Compound, Space group, Theory, Remark, Formation energy [eV/atom], experimental value
Sr₂Ag₂S₂Se, C2/m, r2SCAN meta-GGA, -, -1.42, -
NbNi₅, Cmmm, r2SCAN meta-GGA, -, -0.15, -
BaSr3Ca2O6, C2/m, DFT (PBEsol), -, -2.80, -
Cd₃S₂Se, R3m, r2SCAN meta-GGA, -, -0.80, -
Ti₂RuAl₃, P3m1, vdW-DF-C09, -, -0.18, -
V2W3N5, P-6m2, PET-MAD-S 1.6 (machine-learned potential), -, -0.72, -
Ti₃MoAl₄, C2/m, r2SCAN+SOC, -, -0.41, -
ordered In₀.₆₂₅Al₀.₃₇₅P₀.₅Sb₀.₅, R3m, MS-PBEl, doubtful: it includes the strain energy of another functional's geometry, -0.19, -
CaPdP₂O₆, R3, MACE-MPA-0 (machine-learned potential), -, -2.03, -
In5Sn, Cmmm, DFT (PBEsol), -, 0.00, -
Ag4Pt2InAl, P-6m2, DFT (PBEsol), -, -0.17, -
AlLa₂, P4/mmm, r2SCAN meta-GGA, -, -0.24, -
RaIn₂H₆, R3m, N12, doubtful: it includes the strain energy of another functional's geometry, 0.25, -
ordered Mg₀.₄Zn₀.₆S₀.₈Te₀.₂, R3m, MACE-MPA-0 (machine-learned potential), -, -0.88, -
ZnInGa, P4/nmm, r2SCAN meta-GGA, -, 0.07, -
ordered Mg₀.₈Zn₀.₂Se₀.₄Te₀.₆, R3m, LAK, doubtful: it includes the strain energy of another functional's geometry, -1.00, -
ordered W₁.₅Mo₁.₅Al, R32, DFT-LDA, -, -0.17, -
AgHI₂, I4/mcm, DFT-LDA, doubtful: it includes the strain energy of another functional's geometry, -0.17, -
ordered Mg₀.₂Cd₀.₈Se, I4̄m2, PET-OMAD-S (machine-learned potential), -, -0.69, -
AuCuGa₄, P4/mmm, HSE06 hybrid DFT, doubtful: it includes the strain energy of another functional's geometry, -0.15, -
ordered CsAgSe₀.₅Te₀.₅, P4mm, DFT (PBEsol), -, -0.61, -
TiFeO₃, Amm2, r2SCAN meta-GGA, -, -2.46, "TiFeO3 (ilmenite, R-3): formation enthalpy = -1233.3 kJ/mol (298 K)"
TiTaSnSe₆, P3m1, vdW-DF-cx, -, -0.73, -
Ti₃TaN, Pm3̄m, r2SCAN+SOC, -, -0.81, -
ZrPdCu₄, F4̄3m, HSE06 hybrid DFT, -, -0.34, -
MoRuAu, I4mm, HSE06 hybrid DFT, -, 0.27, -
KCuGaBO₄, I4̄, HSE06 hybrid DFT, -, -1.68, -
Cu2SiS3, Cmc21, SevenNet-0 (machine-learned potential), -, -0.44, -
Rb₂TlInTe₂, Pm, r2SCAN meta-GGA, -, -0.75, -
Rb₂HgSnTe₄, I4̄2m, PET-OMAD-S (machine-learned potential), -, -0.39, -
Cs2Rb6Te3Se, Fmm2, DFT (PBEsol), -, -1.01, -
Cs₂MnCl₅Br, I4mm, r2SCAN+rVV10, -, -1.83, -